Al3Mo2Cu in P4/mmm by rev-vdW-DF2 => density of states within about 0.2 eV of the Fermi level 0.545 states/eV per atom
Ti2SiGeO8 in Pmma, on the lattice of Sn2SiGeO8 by hybrid DFT (HSE06) => computed smallest direct gap 2.640 eV
BaAg2CuF8 in I-4, at 15 GPa by DFT (r2SCAN) => computed band gap 0.00 eV
FeRh4AuGa2 in P4/mmm by DFT (PBEsol) => density of states within about 0.2 eV of the Fermi level 0.648 states/eV per atom, spin polarisation near the Fermi level -18.74 %, largest spin moment on one atom 3.128 μB
B1 YN, -1% biaxial strain in the (111) plane by GW (G0W0@r²SCAN) => computed band gap 0.75 eV [observed: unstrained YN (Fm-3m): band gap = 1.5 eV]
BeHgZn3Se5 in Imm2 by DFT (PBEsol) => volume 22.4 Å³ per atom
SO3 in P21/c by r²SCAN+D4 => computed smallest direct gap 6.234 eV
TlAg2BiCl6 in R-3 by DFT (r2SCAN) => volume 31.2 Å³ per atom
MgCu7S5Se3 in P3m1, +1.5% biaxial strain in the (0001) plane by DFT (r2SCAN) => density of states within about 0.4 eV of the Fermi level 0.772 states/eV per atom, energy relative to the unstrained cell 2.422 meV/atom, mean in-plane stress, positive in tension 1.528 GPa
tetragonal TiIr by DFT (r2SCAN) => computed band gap 0.00 eV [observed: TiIr (phase not stated): band gap = 0 eV (a metal, no gap)]
SmAuO2 in R-3m by MACE-MPA-0 (machine-learned potential) => energy of formation -2.30 eV per atom
MnFe4Ni3 in Pmm2 by MACE-MPA-0 (machine-learned potential) => energy of formation 0.01 eV per atom
NaGaBi in C2/m by DFT (r2SCAN) (remark: doubtful: the cell may not be fully relaxed) => mean distance to the nearest neighbour 2.826 Å, shortest distance from Bi to its first shell of neighbours 2.826 Å, longest distance from Bi to its first shell of neighbours 3.289 Å
IrCoSi in P4/nmm by hybrid DFT (HSE06) => density of states within about 0.2 eV of the Fermi level 0.397 states/eV per atom
Zn3S2Se in P63mc, at 2 GPa by DFT (LDA) => volume 19.5 Å³ per atom
FePt6Hg in P4/mmm by rSCAN (remark: doubtful: it includes the strain energy of another functional's geometry) => energy of formation -0.14 eV per atom